When Ga3Nb3N8 in Pm is calculated with rev-vdW-DF2, the V/N is 14.1 Å³/atom.
When VCr5Si2 in P-4m2 is calculated with SevenNet-0 (machine-learned potential), the V/N is 11.7 Å³/atom.
When SrCaNi4As4 in C2/m is calculated with DFT-PBEsol, the V/N is 16.6 Å³/atom.
We ran rev-vdW-DF2 on Hf3ZrSe8 in C2/m and found that its V/N is 25.2 Å³/atom.